First-principles data

When an O atom (bonded to 1 In, 2 Ga and 1 Zn; 3.66 Å from the defect) at an O vacancy (charge +2; the missing O was bonded to 2 In and 2 Zn; nearest metals Zn at 2.1 Å, In at 2.3 Å, In at 2.4 Å, Zn at 2.6 Å and Ga at 3.2 Å) in InGaZnO4 with an amorphous structure is calculated with LAK on r²SCAN geometries (remark: such values missed their lab check; a learned potential made the glass), the ¹⁷O quadrupolar coupling constant C_Q is 3.15 MHz.